DFT results

[r2SCAN meta-GGA] a-InGaZnO4 (cooling rate 270 K/ps), O atom (bonded to 2 In and 1 Ga; 1.85 Å from the defect) at an O vacancy holding two H (charge +2; as one H on metal and a hydroxyl; the missing O was bonded to 2 In and 2 Ga; nearest metals Ga at 1.8 Å, In at 2.0 Å, Ga at 2.4 Å, In at 2.6 Å and In at 3.7 Å) (remark: such values missed their lab check; a learned potential made the glass): quadrupole coupling C_Q of ¹⁷O = 3.56 MHz, field-gradient asymmetry η = 0.51